First-principles data

compound; case; method; remark; result
the reactant complex of the gas-phase oxidative addition Ni(CO)3 + HI → NiHI(CO)3; singlet; ωB97X-V; -; total Hirshfeld charge on the first reactant's atoms -0.18 e
product complex of the gas-phase silylation Ni(acac)2 + SiH4 → Ni(SiH3)(acac) + Hacac; "triplet; Hacac: acetylacetone (enol), acac: acetylacetonate"; ωB97X-D3(BJ); -; "total Hirshfeld charge on the first reactant's atoms 0.08 e; net spin population on the first reactant's atoms 1.80"
the reactant complex of the gas-phase oxidative addition Ru(C6H6) + NH3 → RuH(C6H6)(NH2); triplet; ωB97X-D3(BJ); -; "total Hirshfeld charge on the first reactant's atoms -0.19 e; net spin population on the first reactant's atoms 1.93"
reactant complex of the gas-phase reaction Si(CH3)2(N(CH3)2)2 + cyclo[NHSiH2NHSiH2] → Si(CH3)2(N(CH3)2)(NHSiH2NHSiH2N(CH3)2); "singlet; second reactant: a molecular model of a silazane ring of two Si; surface modeled: silicon nitride"; ωB97X-D3(BJ); -; total Hirshfeld charge on the first reactant's atoms 0.18 e
pre-reaction complex in the gas-phase reaction of HfCl4 with cyclo[NHSiH2NHSiH2] to give Hf(NHSiH2NHSiH2Cl)Cl3; "singlet; second reactant: a molecular model of a silazane ring of two Si; surface modeled: silicon nitride"; ωB97X-D3(BJ); -; total Hirshfeld charge on the first reactant's atoms -0.18 e
the reactant complex of the gas-phase oxidative addition Rh(acac) + HI → RhH(acac)I; "triplet; acac: acetylacetonate"; ωB97X-D3(BJ); -; "total Hirshfeld charge on the first reactant's atoms -0.16 e; net spin population on the first reactant's atoms 1.96"
the product complex of the gas-phase ligand exchange MoO2(acac)2 + AlH3 → MoH(O)2(acac) + AlH2(acac); "singlet; acac: acetylacetonate"; ωB97X-V; -; total Hirshfeld charge on the first reactant's atoms 0.05 e
reactant complex of the gas-phase reaction HfI4 + cyclo[NHSiH2NHSiH2] → Hf(cyclo[NSiH2NHSiH2])I3 + HI; "singlet; second reactant: a molecular model of a silazane ring of two Si; surface modeled: silicon nitride"; ωB97X-D3(BJ); -; total Hirshfeld charge on the first reactant's atoms -0.12 e
gas-phase adduct of RhCl3 with HCl preceding oxidative addition to form RhHCl4; total electron spin 0; ωB97X-D3(BJ); -; total Hirshfeld charge on the first reactant's atoms -0.18 e
post-reactive complex for MoOCl4 + Zn(C2H5)2 → MoO(C2H5)Cl3 + Zn(C2H5)Cl (ligand exchange, gas phase); total electron spin 0; ωB97X-V; -; total Hirshfeld charge on the first reactant's atoms -0.25 e
the reactant complex of the gas-phase oxidative addition Ru(PhEt) + NH3 → RuH(PhEt)(NH2); "triplet; PhEt: ethylbenzene"; ωB97X-D3(BJ); -; "total Hirshfeld charge on the first reactant's atoms -0.18 e; net spin population on the first reactant's atoms 1.93"
the reactant complex of the gas-phase oxidative addition Ru(C6H6) + CH3OH → RuH(C6H6)(CH3O); triplet; ωB97X-D3(BJ); -; "total Hirshfeld charge on the first reactant's atoms -0.16 e; net spin population on the first reactant's atoms 1.95"
RuCl3···HCl product complex formed by gas-phase abstraction from RuCl4 by atomic hydrogen; doublet state; ωB97X-D3(BJ); spin-contaminated; "total Hirshfeld charge on the first reactant's atoms -0.15 e; net spin population on the first reactant's atoms 1.00"